DFT results

compound; space group; case; method; calculated energy gap between occupied and unoccupied states [eV]
Pb5 S4 Te1; I4/m; neutral tellurium antisite on the sulfur site, 30-atom cell; rVV10; 0.184